Within r2SCAN+U, V7O12 (P-1) is found to have a V/N of 10.1 Å³/atom.